Computed values

Crystal	Symmetry	Case	Functional	Electron affinity χ [eV]
(1 0 0)-oriented Ga2STe2 surface	Imm2	12.3-Å-thick slab	PBEsol	4.1
CdHgSSe	P3m1	(11-20) surface, 8.5 Å film	PBEsol+D3(BJ)	4.5